Simulation summary

Calculations on Ba2MgAg4In3 in P-4m2 with DFT-r2SCAN yield a permittivity at 633 nm (ε1) of -9.9 and a permittivity at 633 nm (ε2) of 14.
With DFT-r2SCAN, we obtain for LaTa4O12 in Im-3m an interband ε2 (3 eV) of 0.05 and an interband ε2 (5 eV) of 4.5.
Calculations on C14H28CoN2O12 in P-1 with r²SCAN+U+rVV10 yield a site moments (Co) of 2.65 μB.
Calculations on Fe5B2 in Cmmm with DFT-r2SCAN yield a calculated band gap of 0.0 eV.
Calculations on PbBrCl5 in C2/c with r²SCAN+rVV10 yield an electrons per atom (filled shells, Pb 6s) of 1.3, a band centre from the valence band top (filled shells, Pb 6s) of -8.83 eV, an electrons per atom (filled shells, Pb 6p) of 1.5, an electrons per atom (filled shells, Br 4p) of 4.9, a band centre from the valence band top (filled shells, Br 4p) of -1.80 eV and an electrons per atom (filled shells, Cl 3p) of 5.3.
Calculations on Mg4PtSn3 in P4/mmm with DFT-r2SCAN yield a formation energy of -0.3 eV per atom.
Calculations on CaPaCl6 in R-3 with r²SCAN+rVV10 yield an other spins edge below the valence band top of 3.03 eV and an other spins edge above the conduction band bottom of 0.42 eV.
With DFT-r2SCAN, we obtain for Y3Rh2Sn4 in C2/m a plasma frequency of 2.73 eV, a rms Fermi velocity of 3.58 ×10⁵ m/s, a resistivity times mean free path of 26.1 ×10⁻¹⁶ Ω m², a lowest plasma frequency of 2.02 eV, a highest plasma frequency of 3.07 eV and a resistivity times mean free path along best axis of 21.1 ×10⁻¹⁶ Ω m².